First-principles data

| Compound | System | Method | Remark | Result |
|---|---|---|---|---|
| one B atom filling a monovacancy 3.7 Å beneath the Cu(110) surface | - | rev-vdW-DF2 | a whole plane shifted sideways, so it may depend on the slab's size | height of B above the clean surface's top atoms -4.17 Å; displacement of B from the lattice site 0.51 Å; distance from B to the nearest Cu 2.16 Å; Bader charge of B -0.25 e; largest displacement of a host atom 0.50 Å |
| one boron atom incorporated on the silicon sublattice of NiSi at 0.3 Å below the Ni/Si-terminated (111) face | indices refer to a cell with b < a < c | rev-vdW-DF2 | - | height of B above the clean surface's top atoms -0.64 Å; displacement of B from the lattice site 0.57 Å; distance from B to the nearest Ni 1.96 Å; distance from B to the nearest Si 2.21 Å; Bader charge of B -0.24 e; largest displacement of a host atom 0.60 Å |
| B in place of one Al atom 2.3 Å below the Al-terminated θ-CuAl2(001) surface | B relaxes off the site | rev-vdW-DF2 | metastable, as a structure with a displaced host atom lies lower | height of B above the clean surface's top atoms -0.91 Å; displacement of B from the lattice site 1.43 Å; distance from B to the nearest Al 2.17 Å; distance from B to the nearest Cu 2.20 Å; Bader charge of B -1.87 e; largest displacement of a host atom 0.40 Å |
| B substituting for one Co atom at a depth of 0.9 Å in Co/Si-terminated CoSi(100) | off-site relaxation of B | rev-vdW-DF2 | - | height of B above the clean surface's top atoms 0.31 Å; displacement of B from the lattice site 1.40 Å; distance from B to the nearest Co 1.94 Å; distance from B to the nearest Si 2.09 Å; Bader charge of B -0.64 e; largest displacement of a host atom 0.23 Å |
| B_Si in PtSi(011) (Si termination, depth 5.1 Å) | indices refer to a cell with b < a < c | rev-vdW-DF2 | - | height of B above the clean surface's top atoms -4.98 Å; displacement of B from the lattice site 0.12 Å; distance from B to the nearest Pt 2.19 Å; Bader charge of B 0.35 e; largest displacement of a host atom 0.28 Å |
| B_Mo defect 1.2 Å beneath the Si-terminated hexagonal MoSi₂(10-11) surface | off-site relaxation of B | rev-vdW-DF2 | a host atom moved far off its site; metastable, as the impurity lies lower away from the site | height of B above the clean surface's top atoms 0.07 Å; displacement of B from the lattice site 2.28 Å; distance from B to the nearest Si 1.98 Å; Bader charge of B -1.45 e; largest displacement of a host atom 1.33 Å |
| B in place of one Ta atom 2.2 Å below the Ta(110) surface | - | rev-vdW-DF2 | a host atom moved far off its site | height of B above the clean surface's top atoms -2.73 Å; displacement of B from the lattice site 0.73 Å; distance from B to the nearest Ta 2.27 Å; Bader charge of B -1.18 e; largest displacement of a host atom 1.20 Å |
| tetragonal WSi₂(112) slab with one atom of its terminating Si plane replaced by B | off-site relaxation of B | rev-vdW-DF2 | - | height of B above the clean surface's top atoms -1.03 Å; displacement of B from the lattice site 1.49 Å; distance from B to the nearest Si 1.98 Å; Bader charge of B -1.56 e; largest displacement of a host atom 0.33 Å |
| stepped Mo(321) with one Mo atom at a depth of 4.0 Å replaced by B | - | rev-vdW-DF2 | - | height of B above the clean surface's top atoms -3.92 Å; displacement of B from the lattice site 0.60 Å; distance from B to the nearest Mo 2.34 Å; Bader charge of B -0.66 e; largest displacement of a host atom 0.13 Å |
| B_Si in NbSi₂(10-12) (Si termination, depth 1.9 Å) | - | rev-vdW-DF2 | - | height of B above the clean surface's top atoms -1.96 Å; displacement of B from the lattice site 0.08 Å; distance from B to the nearest Si 2.21 Å; distance from B to the nearest Nb 2.47 Å; Bader charge of B -0.89 e; largest displacement of a host atom 0.40 Å |
| B_Al in RuAl(100) (Al termination, depth 2.8 Å) | - | rev-vdW-DF2 | - | height of B above the clean surface's top atoms -2.78 Å; displacement of B from the lattice site 0.03 Å; distance from B to the nearest Ru 2.48 Å; distance from B to the nearest Al 2.75 Å; Bader charge of B -0.16 e; largest displacement of a host atom 0.15 Å |